Simulation summary

Within RPBE//rev-vdW-DF2, the reaction Mo(CH2CHCH2)Cp(CO)* → Mo(CH2CHCH2)(CO)* + (Cp)* on Mo(111) (remark: DFT didn't follow the whole path) is found to have an activation energy from the adsorbed reactant of 0.41 eV.
Within r²SCAN+rVV10//rev-vdW-DF2, the dissociation of adsorbed RuOF into adsorbed RuF and O on O-precovered Ru(0001) (3.9 O atoms per nm²) (A = 1.02 nm²) (remark: the same calculation in rev-vdW-DF2 missed its lab check on clean surfaces' barriers) is found to have an activation energy from the adsorbed reactant of 0.36 eV, an activation barrier for the back reaction starting from separately adsorbed products of 0.62 eV and a transition-state destabilisation relative to the clean surface, both energies referenced to the gas (positive = less stable) of 0.86 eV.
the decomposition of surface-bound CH2CHCH to surface-bound CH2CHC and hydrogen adatom on Rh(111) was studied in rev-vdW-DF2 (remark: this method missed its lab check), where its activation energy from the adsorbed reactant equals 0.32 eV.
Within r²SCAN+rVV10//rev-vdW-DF2, CH2CHCHC* → CHCHCHC* + H* on Co/Si-terminated CoSi(100) (remark: the same calculation in rev-vdW-DF2 missed its lab check; the slab's lower magnetic state isn't used) is found to have an activation energy from the adsorbed reactant of 0.37 eV.
SiBrI(ads) → SiI(ads) + Br(ads) on Si-terminated C54-phase TiSi2(111) was studied in rev-vdW-DF2 (remark: this method missed its lab check; the saddle has no imaginary mode on a rigid slab), where its activation energy from the adsorbed reactant equals 0.41 eV.
Within rev-vdW-DF2, the carbon-depositing step CH2C* → CH2* + C* on silicon-terminated Mo3Si(110) (remark: this method missed its lab check) is found to have an activation energy from the adsorbed reactant of 1.73 eV.
Within RPBE//rev-vdW-DF2, the reaction HiPr-amd* → iPr-amd* + H* on Si-terminated NiSi2(111) (HiPr-amd: N,N'-diisopropylacetamidine, iPr-amd: N,N'-diisopropylacetamidinate) is found to have an activation energy from the adsorbed reactant of 0.87 eV and a TS energy vs. gas-phase reactant of 0.93 eV.
Within optB88-vdW//rev-vdW-DF2, the decomposition of surface-bound PF2O to surface-bound PF2 and oxygen adatom on Ir(111) (remark: the same calculation in rev-vdW-DF2 missed its lab check) is found to have an activation energy from the adsorbed reactant of 1.87 eV.